Calculated properties

Crystal  Symmetry  Functional  Remark  Average distance from the Mn site to the atoms in its nearest-neighbour shell [Å]
tetragonal scandium copper manganese sulfide (ScCuMn2S4)  #123  GGA-PBE  doubtful  2.060